Relaxed structures from a DFT study of Hf at the coincidence interface of Mo(110) with Ru(0001)

They can include metastable forms and reference structures, such as a clean host or a free molecule. Learned potentials proposed many of the starting structures, and made any amorphous part.

A periodic cell (HfMo89Ru64), relaxed in r2SCAN with the first 31 atoms held:
154
Lattice="-5.4571 -7.7175 0 11.8238 -2.5725 0 -0.0549 -0.0776 21.9907" pbc="T T T"
Ru -0.762 -8.306 18.39
Ru -5.352 -7.652 18.4
Ru 6.519 -7.525 18.443
Ru 1.784 -7.045 18.424
Ru 4.373 -6.079 18.427
Ru -0.421 -5.485 18.424
Ru 6.842 -4.699 18.4
Ru 9.372 -3.754 18.443
Ru 4.514 -3.25 18.439
Ru -0.374 -2.723 18.427
Ru 2.247 -1.646 18.439
Ru 4.053 -8.742 18.524
Ru -2.884 -6.584 18.488
Ru 9.046 -6.485 18.524
Ru 7.026 -2.016 18.488
Ru 2.083 -4.283 18.559
Mo -3.232 -7.916 20.695
Mo 2.267 -7.928 20.73
Mo 4.991 -7.882 20.741
Mo 7.729 -7.918 20.704
Mo -0.415 -7.815 20.73
Mo 1.317 -5.367 20.724
Mo 6.768 -5.431 20.709
Mo -1.415 -5.324 20.73
Mo 4.039 -5.251 20.724
Mo 9.545 -5.314 20.741
Mo 0.518 -2.761 20.724
Mo 5.887 -2.788 20.695
Mo 11.262 -2.821 20.709
Mo 3.181 -2.73 20.727
Mo 8.598 -2.744 20.704
Mo 1.388 -9.118 0.943
Mo 6.839 -9.126 0.948
Mo -2.256 -6.542 0.943
Mo 5.028 -3.967 0.946
Mo 7.745 -3.979 0.947
Mo 1.388 -1.392 0.945
Mo 4.121 -1.386 0.947
Mo 4.11 -9.123 0.95
Mo 0.481 -6.535 0.974
Mo 3.203 -6.536 0.96
Mo 5.932 -6.55 0.959
Mo 8.656 -6.548 0.954
Mo -0.426 -3.97 0.959
Mo 2.298 -3.962 0.966
Mo 10.476 -3.975 0.96
Mo -3.17 -7.829 3.179
Mo -0.438 -7.825 3.169
Mo 2.289 -7.83 3.172
Mo 5.017 -7.832 3.178
Mo 7.743 -7.832 3.175
Mo -1.353 -5.255 3.174
Mo 1.379 -5.253 3.178
Mo 4.11 -5.254 3.174
Mo 6.832 -5.261 3.167
Mo 9.564 -5.261 3.178
Mo 0.469 -2.679 3.179
Mo 3.199 -2.679 3.173
Mo 5.923 -2.684 3.173
Mo 8.652 -2.69 3.174
Mo 11.38 -2.689 3.163
Mo 1.369 -9.115 5.39
Mo 4.1 -9.117 5.393
Mo 6.83 -9.116 5.405
Mo -2.261 -6.545 5.393
Mo 0.461 -6.538 5.399
Mo 3.189 -6.537 5.397
Mo 5.911 -6.54 5.397
Mo 8.644 -6.543 5.394
Mo -0.443 -3.969 5.404
Mo 2.283 -3.964 5.401
Mo 5.01 -3.969 5.398
Mo 7.73 -3.971 5.394
Mo 10.464 -3.976 5.408
Mo 1.368 -1.395 5.4
Mo 4.102 -1.394 5.403
Mo 7.717 -7.851 7.596
Mo -3.181 -7.835 7.626
Mo -0.444 -7.827 7.597
Mo 2.278 -7.83 7.612
Mo 4.987 -7.835 7.599
Mo 6.817 -5.267 7.628
Mo -1.372 -5.247 7.63
Mo 1.374 -5.25 7.615
Mo 4.082 -5.244 7.626
Mo 9.555 -5.247 7.602
Mo 0.466 -2.681 7.635
Mo 3.187 -2.674 7.631
Mo 5.904 -2.679 7.622
Mo 8.628 -2.681 7.609
Mo 11.359 -2.691 7.624
Mo 6.819 -9.133 9.842
Mo -2.305 -6.61 9.842
Mo 0.426 -6.568 9.819
Mo 5.809 -6.646 9.825
Mo 10.366 -3.956 9.847
Mo 7.686 -3.912 9.83
Mo 4.152 -1.305 9.841
Mo 1.388 -9.162 9.853
Mo 4.092 -9.082 9.855
Mo 3.156 -6.492 9.85
Hf 8.655 -6.523 9.945
Mo 2.28 -3.964 9.885
Mo 4.984 -3.973 9.876
Mo -0.333 -3.941 9.871
Mo 1.353 -1.422 9.879
Ru 1.173 -5.601 12.032
Ru 8.637 -2.358 12.033
Ru 5.67 -8.872 12.146
Ru 0.834 -8.303 12.143
Ru -3.856 -7.853 12.102
Ru -1.288 -6.821 12.148
Ru -3.711 -5.255 12.138
Ru 3.673 -4.601 12.122
Ru 6.188 -3.374 12.114
Ru 1.293 -2.915 12.144
Ru 3.418 -7.337 12.157
Ru 5.927 -6.018 12.165
Ru 8.416 -4.959 12.201
Ru -1.216 -4.084 12.173
Ru 3.762 -1.932 12.153
Ru -0.789 -1.315 12.188
Ru -0.72 -8.27 14.227
Ru 1.818 -7.072 14.223
Ru 4.321 -6.001 14.247
Ru -0.436 -5.492 14.237
Ru 7.05 -2.066 14.244
Ru 4.077 -8.738 14.29
Ru -5.437 -7.695 14.254
Ru 6.562 -7.547 14.254
Ru -2.916 -6.6 14.261
Ru 9.058 -6.47 14.286
Ru 6.839 -4.796 14.272
Ru 2.06 -4.337 14.264
Ru 9.356 -3.711 14.263
Ru 4.555 -3.278 14.252
Ru -0.257 -2.776 14.268
Ru 2.224 -1.628 14.254
Ru 5.651 -8.842 16.345
Ru 0.879 -8.359 16.33
Ru -3.826 -7.887 16.305
Ru 8.146 -7.758 16.324
Ru 3.375 -7.285 16.348
Ru -1.349 -6.789 16.33
Ru 5.92 -6.091 16.341
Ru 1.155 -5.616 16.293
Ru 8.428 -5.015 16.345
Ru 3.632 -4.563 16.335
Ru 6.121 -3.337 16.306
Ru 1.318 -2.926 16.339
Ru 8.618 -2.296 16.326
Ru 3.816 -1.844 16.309
Ru -0.891 -1.275 16.341
Ru -1.172 -4.075 16.351

A periodic cell (HfMo89Ru64), relaxed in r2SCAN with the first 31 atoms held:
154
Lattice="-5.4571 -7.7175 0 11.8238 -2.5725 0 -0.0549 -0.0776 21.9907" pbc="T T T"
Ru -0.762 -8.306 18.39
Ru -5.352 -7.652 18.4
Ru 6.519 -7.525 18.443
Ru 1.784 -7.045 18.424
Ru 4.373 -6.079 18.427
Ru -0.421 -5.485 18.424
Ru 6.842 -4.699 18.4
Ru 9.372 -3.754 18.443
Ru 4.514 -3.25 18.439
Ru -0.374 -2.723 18.427
Ru 2.247 -1.646 18.439
Ru 4.053 -8.742 18.524
Ru -2.884 -6.584 18.488
Ru 9.046 -6.485 18.524
Ru 7.026 -2.016 18.488
Ru 2.083 -4.283 18.559
Mo -3.232 -7.916 20.695
Mo 2.267 -7.928 20.73
Mo 4.991 -7.882 20.741
Mo 7.729 -7.918 20.704
Mo -0.415 -7.815 20.73
Mo 1.317 -5.367 20.724
Mo 6.768 -5.431 20.709
Mo -1.415 -5.324 20.73
Mo 4.039 -5.251 20.724
Mo 9.545 -5.314 20.741
Mo 0.518 -2.761 20.724
Mo 5.887 -2.788 20.695
Mo 11.262 -2.821 20.709
Mo 3.181 -2.73 20.727
Mo 8.598 -2.744 20.704
Mo 1.393 -9.122 0.944
Mo 6.843 -9.13 0.949
Mo -2.251 -6.546 0.942
Mo 5.035 -3.972 0.948
Mo 7.749 -3.981 0.944
Mo 1.392 -1.394 0.948
Mo 4.127 -1.391 0.946
Mo 4.116 -9.128 0.952
Mo 5.937 -6.554 0.959
Mo 8.661 -6.552 0.953
Mo 0.486 -6.539 0.975
Mo 3.207 -6.54 0.959
Mo -0.419 -3.974 0.956
Mo 2.304 -3.966 0.965
Mo 10.48 -3.98 0.96
Mo -3.157 -7.839 3.176
Mo -0.429 -7.832 3.17
Mo 2.3 -7.838 3.172
Mo 5.023 -7.837 3.175
Mo 7.752 -7.842 3.175
Mo -1.346 -5.261 3.176
Mo 1.39 -5.261 3.178
Mo 4.119 -5.261 3.173
Mo 6.844 -5.27 3.171
Mo 9.574 -5.266 3.169
Mo 0.479 -2.686 3.179
Mo 3.211 -2.687 3.172
Mo 5.934 -2.691 3.174
Mo 8.663 -2.696 3.174
Mo 11.389 -2.694 3.17
Mo 1.386 -9.127 5.39
Mo 4.111 -9.124 5.394
Mo 6.839 -9.13 5.393
Mo -2.25 -6.559 5.396
Mo 0.476 -6.55 5.392
Mo 5.923 -6.555 5.397
Mo 8.659 -6.559 5.403
Mo 3.206 -6.55 5.404
Mo -0.431 -3.978 5.402
Mo 2.299 -3.975 5.4
Mo 5.026 -3.982 5.395
Mo 7.748 -3.984 5.397
Mo 10.479 -3.984 5.409
Mo 1.39 -1.409 5.396
Mo 4.117 -1.406 5.406
Mo -3.171 -7.838 7.633
Mo -0.422 -7.842 7.594
Mo 2.286 -7.834 7.61
Mo 5.022 -7.85 7.621
Mo 7.757 -7.83 7.591
Mo -1.338 -5.263 7.615
Mo 1.389 -5.257 7.619
Mo 4.105 -5.259 7.623
Mo 6.836 -5.275 7.62
Mo 9.564 -5.277 7.61
Mo 0.483 -2.701 7.63
Mo 3.22 -2.694 7.623
Mo 5.933 -2.698 7.63
Mo 8.644 -2.697 7.613
Mo 11.368 -2.725 7.599
Mo 4.038 -9.079 9.847
Mo 0.446 -6.583 9.818
Mo 5.904 -6.585 9.839
Mo -2.22 -6.545 9.841
Mo 7.729 -3.998 9.84
Mo 10.366 -4.029 9.831
Mo 4.172 -1.318 9.845
Mo 1.396 -9.185 9.855
Hf 6.836 -9.197 9.934
Mo 3.189 -6.503 9.861
Mo 8.686 -6.546 9.862
Mo -0.377 -3.959 9.864
Mo 2.294 -3.995 9.884
Mo 5.009 -4.012 9.87
Mo 1.43 -1.505 9.869
Ru 1.158 -5.591 12.033
Ru 8.623 -2.355 12.041
Ru 0.819 -8.301 12.143
Ru -3.811 -7.893 12.147
Ru 8.106 -7.752 12.065
Ru 3.652 -4.59 12.131
Ru 6.164 -3.361 12.101
Ru 1.278 -2.903 12.139
Ru 5.592 -8.815 12.206
Ru 3.396 -7.338 12.17
Ru -1.29 -6.81 12.16
Ru 5.87 -6.02 12.208
Ru 8.389 -5.007 12.155
Ru -1.247 -4.066 12.156
Ru 3.753 -1.921 12.158
Ru -0.785 -1.26 12.15
Ru -0.723 -8.264 14.237
Ru 1.799 -7.066 14.228
Ru -0.444 -5.472 14.229
Ru 9.346 -3.717 14.241
Ru -0.274 -2.758 14.248
Ru 7.04 -2.062 14.243
Ru 4.062 -8.738 14.302
Ru -5.435 -7.687 14.255
Ru 6.571 -7.536 14.263
Ru -2.93 -6.582 14.252
Ru 9.045 -6.466 14.288
Ru 4.296 -5.989 14.269
Ru 6.838 -4.788 14.26
Ru 2.05 -4.332 14.266
Ru 4.547 -3.273 14.253
Ru 2.218 -1.628 14.264
Ru 5.65 -8.838 16.346
Ru 0.874 -8.358 16.332
Ru -3.827 -7.88 16.308
Ru 8.146 -7.752 16.33
Ru -1.355 -6.78 16.328
Ru 5.916 -6.085 16.341
Ru 1.145 -5.609 16.293
Ru 8.427 -5.012 16.341
Ru 3.623 -4.556 16.342
Ru -1.176 -4.067 16.349
Ru 6.119 -3.336 16.304
Ru 1.305 -2.92 16.337
Ru 8.611 -2.303 16.323
Ru 3.812 -1.841 16.311
Ru -0.897 -1.267 16.334
Ru 3.366 -7.283 16.351

A slab (HfMo89Ru64), relaxed in r2SCAN with the first 31 atoms held:
154
Lattice="-5.4571 -7.7175 0 11.8238 -2.5725 0 0 0 32.57" pbc="T T F"
Ru -0.761 -8.306 12.695
Ru -5.352 -7.652 12.705
Ru 6.519 -7.525 12.748
Ru 1.785 -7.045 12.729
Ru 4.373 -6.079 12.733
Ru -0.421 -5.485 12.729
Ru 6.843 -4.699 12.705
Ru 9.372 -3.754 12.748
Ru 4.515 -3.25 12.744
Ru -0.373 -2.723 12.733
Ru 2.247 -1.647 12.744
Ru 4.053 -8.742 12.829
Ru -2.884 -6.584 12.793
Ru 9.047 -6.485 12.829
Ru 7.027 -2.016 12.793
Ru 2.083 -4.283 12.865
Mo -3.232 -7.916 15
Mo 2.268 -7.928 15.035
Mo 4.991 -7.882 15.046
Mo 7.729 -7.918 15.009
Mo -0.414 -7.815 15.035
Mo 1.317 -5.367 15.029
Mo 6.769 -5.432 15.014
Mo -1.415 -5.324 15.035
Mo 4.04 -5.251 15.029
Mo 9.545 -5.314 15.046
Mo 0.519 -2.761 15.029
Mo 5.887 -2.788 15
Mo 11.263 -2.821 15.014
Mo 3.182 -2.73 15.032
Mo 8.598 -2.745 15.009
Ru 5.663 -8.871 6.511
Ru 0.883 -8.382 6.51
Ru -3.888 -7.896 6.504
Ru 8.157 -7.739 6.501
Ru 3.387 -7.262 6.511
Ru -1.378 -6.782 6.51
Ru 5.892 -6.131 6.518
Ru 1.119 -5.647 6.506
Ru 8.392 -5.009 6.512
Ru 3.622 -4.538 6.501
Ru -1.158 -4.049 6.51
Ru 10.896 -3.88 6.517
Ru 6.125 -3.402 6.503
Ru 1.332 -2.921 6.5
Ru 8.626 -2.281 6.501
Ru 3.841 -1.798 6.501
Ru 4.069 -8.707 8.544
Ru -0.704 -8.227 8.518
Ru 6.581 -7.569 8.536
Ru 1.802 -7.082 8.524
Ru -2.963 -6.594 8.53
Ru 4.302 -5.974 8.529
Ru -0.46 -5.482 8.524
Ru 6.815 -4.826 8.519
Ru 2.04 -4.347 8.531
Ru -2.748 -3.888 8.544
Ru 9.312 -3.711 8.536
Ru 4.53 -3.246 8.519
Ru -0.248 -2.756 8.529
Ru 11.819 -2.577 8.519
Ru 7.045 -2.095 8.53
Ru 2.246 -1.632 8.519
Ru 5.651 -8.851 10.637
Ru 0.877 -8.367 10.634
Ru -3.839 -7.895 10.605
Ru 8.15 -7.749 10.629
Ru 3.374 -7.274 10.642
Ru -1.365 -6.781 10.634
Ru 5.911 -6.1 10.632
Ru 1.142 -5.616 10.608
Ru 8.412 -5.015 10.637
Ru 3.626 -4.55 10.639
Ru -1.166 -4.063 10.642
Ru 6.11 -3.354 10.604
Ru 1.317 -2.92 10.639
Ru 8.619 -2.291 10.628
Ru 3.819 -1.828 10.598
Ru -0.905 -1.281 10.632
Mo 1.341 -9.195 17.244
Mo 6.794 -9.203 17.244
Mo -2.301 -6.619 17.244
Mo 8.61 -6.623 17.249
Mo 7.702 -4.056 17.245
Mo 4.982 -4.044 17.246
Mo 4.075 -1.464 17.245
Mo 4.068 -9.2 17.251
Mo 0.436 -6.617 17.27
Mo 3.156 -6.612 17.258
Mo 5.889 -6.627 17.256
Mo 10.433 -4.052 17.254
Mo -0.471 -4.048 17.259
Mo 2.252 -4.041 17.261
Mo 1.343 -1.47 17.251
Mo -3.208 -7.908 19.479
Mo -0.481 -7.902 19.471
Mo 2.255 -7.909 19.47
Mo 4.98 -7.907 19.471
Mo 7.71 -7.913 19.474
Mo -1.392 -5.331 19.465
Mo 1.338 -5.331 19.483
Mo 4.071 -5.329 19.468
Mo 6.796 -5.338 19.465
Mo 9.532 -5.334 19.477
Mo 0.435 -2.757 19.477
Mo 3.163 -2.757 19.474
Mo 5.888 -2.761 19.471
Mo 8.616 -2.764 19.467
Mo 11.343 -2.765 19.47
Mo 1.339 -9.192 21.69
Mo 4.075 -9.195 21.703
Mo 6.795 -9.192 21.703
Mo -2.296 -6.623 21.713
Mo 0.429 -6.617 21.698
Mo 3.162 -6.618 21.697
Mo 5.888 -6.62 21.692
Mo 8.619 -6.62 21.699
Mo -0.477 -4.045 21.718
Mo 2.256 -4.046 21.703
Mo 4.979 -4.044 21.702
Mo 7.711 -4.046 21.694
Mo 10.438 -4.045 21.702
Mo 1.341 -1.472 21.701
Mo 4.07 -1.478 21.706
Mo -3.204 -7.893 23.943
Mo -0.47 -7.909 23.938
Mo 2.252 -7.904 23.932
Mo 4.976 -7.907 23.93
Mo 7.705 -7.9 23.934
Mo -1.386 -5.332 23.943
Mo 1.348 -5.335 23.937
Mo 4.075 -5.332 23.93
Mo 6.8 -5.332 23.933
Mo 9.521 -5.33 23.939
Mo 0.432 -2.77 23.944
Mo 5.896 -2.765 23.929
Mo 8.613 -2.754 23.927
Mo 11.37 -2.776 23.97
Mo 3.139 -2.742 23.967
Mo 1.358 -9.182 26.06
Mo 4.075 -9.195 26.072
Mo 6.771 -9.106 26.077
Mo -2.305 -6.614 26.062
Mo 0.433 -6.619 26.066
Mo 3.15 -6.625 26.054
Mo 5.904 -6.612 26.055
Mo 8.621 -6.616 26.066
Mo 2.279 -4.131 26.078
Mo 7.694 -4.054 26.06
Mo -0.466 -4.048 26.063
Mo 4.978 -4.04 26.07
Mo 10.349 -4.047 26.07
Mo 4.161 -1.47 26.069
Hf 1.344 -1.473 26.362

A slab (HfMo89Ru64), relaxed in r2SCAN with the first 31 atoms held:
154
Lattice="-5.4571 -7.7175 0 11.8238 -2.5725 0 0 0 32.57" pbc="T T F"
Ru -0.761 -8.306 12.695
Ru -5.352 -7.652 12.705
Ru 6.519 -7.525 12.748
Ru 1.785 -7.045 12.729
Ru 4.373 -6.079 12.733
Ru -0.421 -5.485 12.729
Ru 6.843 -4.699 12.705
Ru 9.372 -3.754 12.748
Ru 4.515 -3.25 12.744
Ru -0.373 -2.723 12.733
Ru 2.247 -1.647 12.744
Ru 4.053 -8.742 12.829
Ru -2.884 -6.584 12.793
Ru 9.047 -6.485 12.829
Ru 7.027 -2.016 12.793
Ru 2.083 -4.283 12.865
Mo -3.232 -7.916 15
Mo 2.268 -7.928 15.035
Mo 4.991 -7.882 15.046
Mo 7.729 -7.918 15.009
Mo -0.414 -7.815 15.035
Mo 1.317 -5.367 15.029
Mo 6.769 -5.432 15.014
Mo -1.415 -5.324 15.035
Mo 4.04 -5.251 15.029
Mo 9.545 -5.314 15.046
Mo 0.519 -2.761 15.029
Mo 5.887 -2.788 15
Mo 11.263 -2.821 15.014
Mo 3.182 -2.73 15.032
Mo 8.598 -2.745 15.009
Ru 5.663 -8.872 6.511
Ru 0.883 -8.382 6.509
Ru -3.888 -7.896 6.504
Ru 8.157 -7.74 6.501
Ru 3.387 -7.262 6.51
Ru -1.378 -6.783 6.509
Ru 5.892 -6.131 6.517
Ru 1.119 -5.647 6.506
Ru 8.392 -5.01 6.512
Ru 3.622 -4.539 6.5
Ru -1.158 -4.05 6.51
Ru 10.896 -3.88 6.517
Ru 6.125 -3.402 6.503
Ru 1.332 -2.921 6.5
Ru 8.626 -2.281 6.501
Ru 3.841 -1.798 6.5
Ru 4.069 -8.707 8.544
Ru -0.704 -8.227 8.518
Ru 6.582 -7.569 8.536
Ru 1.802 -7.083 8.524
Ru -2.963 -6.595 8.53
Ru 4.302 -5.974 8.529
Ru -0.46 -5.483 8.524
Ru 6.815 -4.826 8.519
Ru 2.04 -4.348 8.531
Ru -2.748 -3.888 8.544
Ru 9.312 -3.712 8.536
Ru 4.53 -3.247 8.519
Ru -0.248 -2.756 8.528
Ru 7.045 -2.096 8.53
Ru 2.246 -1.632 8.518
Ru -0.004 -0.004 8.519
Ru 5.651 -8.852 10.637
Ru 0.877 -8.367 10.634
Ru -3.838 -7.896 10.604
Ru 8.15 -7.75 10.629
Ru 3.374 -7.274 10.642
Ru -1.365 -6.781 10.634
Ru 5.911 -6.1 10.632
Ru 1.142 -5.616 10.607
Ru 8.411 -5.015 10.637
Ru 3.626 -4.55 10.639
Ru -1.166 -4.063 10.642
Ru 6.11 -3.355 10.604
Ru 1.317 -2.92 10.639
Ru 8.619 -2.291 10.628
Ru 3.819 -1.828 10.597
Ru -0.904 -1.281 10.632
Mo 6.793 -9.204 17.247
Mo -2.302 -6.62 17.244
Mo 7.699 -4.056 17.244
Mo 4.981 -4.046 17.247
Mo 1.341 -1.47 17.244
Mo 4.075 -1.465 17.247
Mo 6.799 -1.48 17.243
Mo 4.067 -9.201 17.253
Mo 0.436 -6.618 17.274
Mo 3.157 -6.615 17.258
Mo 5.886 -6.626 17.255
Mo 8.609 -6.624 17.252
Mo 10.432 -4.053 17.258
Mo -0.472 -4.049 17.259
Mo 2.251 -4.042 17.263
Mo -3.208 -7.907 19.482
Mo -0.472 -7.909 19.466
Mo 2.256 -7.914 19.473
Mo 4.978 -7.908 19.475
Mo 7.7 -7.908 19.469
Mo -1.393 -5.334 19.466
Mo 1.345 -5.341 19.478
Mo 4.069 -5.333 19.472
Mo 6.791 -5.337 19.468
Mo 9.519 -5.332 19.472
Mo 0.432 -2.763 19.48
Mo 3.162 -2.759 19.477
Mo 5.888 -2.764 19.475
Mo 8.612 -2.765 19.471
Mo 11.341 -2.767 19.472
Mo 4.072 -9.196 21.71
Mo 6.789 -9.195 21.707
Mo -2.309 -6.643 21.668
Mo 0.438 -6.629 21.696
Mo 3.166 -6.628 21.708
Mo 5.879 -6.617 21.703
Mo 8.606 -6.615 21.697
Mo -0.467 -4.031 21.672
Mo 2.257 -4.049 21.707
Mo 4.978 -4.049 21.708
Mo 7.701 -4.045 21.707
Mo 10.434 -4.045 21.704
Mo 1.338 -1.475 21.708
Mo 4.07 -1.483 21.708
Mo 6.801 -1.482 21.703
Hf -1.389 -5.337 23.937
Mo -3.21 -7.913 23.956
Mo -0.466 -7.949 23.955
Mo 2.252 -7.91 23.956
Mo 4.982 -7.911 23.96
Mo 7.664 -7.909 23.952
Mo 1.382 -5.335 23.955
Mo 4.064 -5.336 23.96
Mo 6.795 -5.335 23.956
Mo 9.51 -5.298 23.955
Mo 0.431 -2.76 23.957
Mo 3.157 -2.762 23.955
Mo 5.885 -2.76 23.958
Mo 8.618 -2.767 23.956
Mo 11.347 -2.766 23.958
Mo 1.35 -9.197 26.089
Mo 4.069 -9.194 26.083
Mo 6.803 -9.202 26.088
Mo -2.327 -6.665 26.139
Mo 0.431 -6.627 26.086
Mo 3.167 -6.629 26.09
Mo 5.88 -6.617 26.091
Mo 8.617 -6.616 26.086
Mo 4.977 -4.05 26.081
Mo 10.445 -4.054 26.087
Mo -0.451 -4.007 26.139
Mo 2.241 -4.044 26.089
Mo 7.697 -4.048 26.09
Mo 1.341 -1.478 26.096
Mo 4.058 -1.472 26.086

A slab (HfMo90Ru64), relaxed in r2SCAN with the first 31 atoms held:
155
Lattice="-5.4571 -7.7175 0 11.8238 -2.5725 0 0 0 32.57" pbc="T T F"
Ru -0.761 -8.306 12.695
Ru -5.352 -7.652 12.705
Ru 6.519 -7.525 12.748
Ru 1.785 -7.045 12.729
Ru 4.373 -6.079 12.733
Ru -0.421 -5.485 12.729
Ru 6.843 -4.699 12.705
Ru 9.372 -3.754 12.748
Ru 4.515 -3.25 12.744
Ru -0.373 -2.723 12.733
Ru 2.247 -1.647 12.744
Ru 4.053 -8.742 12.829
Ru -2.884 -6.584 12.793
Ru 9.047 -6.485 12.829
Ru 7.027 -2.016 12.793
Ru 2.083 -4.283 12.865
Mo -3.232 -7.916 15
Mo 2.268 -7.928 15.035
Mo 4.991 -7.882 15.046
Mo 7.729 -7.918 15.009
Mo -0.414 -7.815 15.035
Mo 1.317 -5.367 15.029
Mo 6.769 -5.432 15.014
Mo -1.415 -5.324 15.035
Mo 4.04 -5.251 15.029
Mo 9.545 -5.314 15.046
Mo 0.519 -2.761 15.029
Mo 5.887 -2.788 15
Mo 11.263 -2.821 15.014
Mo 3.182 -2.73 15.032
Mo 8.598 -2.745 15.009
Hf -0.233 -2.742 4.645
Ru 1.462 -2.942 6.445
Ru 5.656 -8.878 6.509
Ru 0.878 -8.366 6.504
Ru -3.878 -7.882 6.488
Ru 8.158 -7.741 6.499
Ru 3.384 -7.259 6.51
Ru -1.373 -6.784 6.507
Ru 5.911 -6.131 6.511
Ru 1.131 -5.666 6.492
Ru 8.376 -5.007 6.498
Ru 3.621 -4.521 6.496
Ru -1.228 -4.127 6.462
Ru 10.84 -3.787 6.468
Ru 6.127 -3.405 6.502
Ru 8.642 -2.282 6.5
Ru 3.841 -1.811 6.499
Ru 4.067 -8.705 8.545
Ru -0.696 -8.23 8.522
Ru -5.438 -7.72 8.53
Ru 6.577 -7.563 8.54
Ru 1.805 -7.088 8.52
Ru -2.956 -6.592 8.53
Ru 4.312 -5.976 8.525
Ru -0.437 -5.489 8.537
Ru 6.807 -4.827 8.518
Ru 4.535 -3.248 8.523
Ru -0.248 -2.757 8.53
Ru 7.041 -2.09 8.526
Ru 2.239 -1.61 8.531
Ru 9.059 -6.442 8.56
Ru 2.038 -4.367 8.55
Ru 9.291 -3.724 8.556
Ru 5.652 -8.85 10.634
Ru 0.881 -8.367 10.636
Ru -3.836 -7.893 10.618
Ru 8.15 -7.751 10.627
Ru 3.375 -7.271 10.642
Ru -1.365 -6.782 10.632
Ru 5.908 -6.098 10.635
Ru 1.147 -5.617 10.622
Ru 8.411 -5.018 10.65
Ru 3.631 -4.551 10.639
Ru -1.169 -4.061 10.633
Ru 6.113 -3.352 10.605
Ru 1.32 -2.917 10.631
Ru 8.618 -2.287 10.629
Ru 3.819 -1.826 10.596
Ru -0.905 -1.28 10.623
Mo 6.792 -9.203 17.246
Mo -2.303 -6.621 17.241
Mo 7.7 -4.056 17.246
Mo 4.982 -4.046 17.247
Mo 1.341 -1.469 17.248
Mo 4.075 -1.466 17.245
Mo 6.798 -1.479 17.243
Mo 4.066 -9.2 17.253
Mo 0.434 -6.616 17.275
Mo 3.157 -6.614 17.259
Mo 5.886 -6.626 17.256
Mo 8.61 -6.625 17.253
Mo 10.43 -4.052 17.256
Mo -0.472 -4.047 17.259
Mo 2.252 -4.042 17.262
Mo -3.208 -7.908 19.474
Mo -0.479 -7.905 19.468
Mo 2.252 -7.911 19.474
Mo 4.978 -7.908 19.474
Mo 7.706 -7.912 19.471
Mo -1.394 -5.333 19.473
Mo 1.339 -5.336 19.479
Mo 4.069 -5.332 19.471
Mo 6.794 -5.339 19.469
Mo 9.525 -5.335 19.475
Mo 0.432 -2.761 19.473
Mo 3.161 -2.759 19.472
Mo 5.887 -2.763 19.474
Mo 8.612 -2.765 19.47
Mo 11.341 -2.766 19.468
Mo 1.337 -9.195 21.7
Mo 4.069 -9.195 21.702
Mo 6.796 -9.193 21.703
Mo -2.298 -6.624 21.7
Mo 0.429 -6.622 21.702
Mo 3.158 -6.622 21.705
Mo 5.886 -6.622 21.701
Mo 8.614 -6.621 21.703
Mo 10.435 -4.05 21.701
Mo -0.48 -4.049 21.705
Mo 2.249 -4.049 21.703
Mo 4.98 -4.049 21.701
Mo 7.707 -4.049 21.703
Mo 1.338 -1.474 21.701
Mo 4.068 -1.477 21.706
Mo -3.208 -7.907 23.945
Mo -0.48 -7.909 23.945
Mo 2.249 -7.908 23.945
Mo 4.977 -7.91 23.946
Mo 7.706 -7.908 23.944
Mo -1.39 -5.336 23.945
Mo 1.34 -5.334 23.946
Mo 4.068 -5.336 23.946
Mo 6.797 -5.335 23.946
Mo 9.524 -5.336 23.945
Mo 0.43 -2.763 23.946
Mo 3.158 -2.763 23.943
Mo 5.888 -2.762 23.946
Mo 8.615 -2.763 23.944
Mo 11.344 -2.762 23.946
Mo 1.34 -9.194 26.068
Mo 4.069 -9.193 26.069
Mo 6.796 -9.194 26.068
Mo -2.299 -6.622 26.067
Mo 0.43 -6.621 26.069
Mo 3.158 -6.621 26.067
Mo 5.888 -6.622 26.068
Mo 8.617 -6.621 26.069
Mo 2.247 -4.051 26.07
Mo 7.707 -4.05 26.068
Mo -0.48 -4.049 26.067
Mo 4.976 -4.049 26.067
Mo 10.433 -4.048 26.068
Mo 1.341 -1.478 26.067
Mo 4.068 -1.476 26.067
